First-principles data

- tetragonal Fe3B2 [P4/mbm], (101) surface plane, d_slab = 6.3 Å: DFT-r2SCAN DOS near EF (about ±0.2 eV) 0.417 states/eV per atom, spin polarisation near the Fermi level -22.35 %, largest local magnetic moment (spin contribution) 2.858 μ_B
- orthorhombic Pt2GeSn [Pmmn], (100) surface plane, d_slab = 11.9 Å: v2-sregTM (remark: doubtful) DOS near EF (about ±0.2 eV) 0.354 states/eV per atom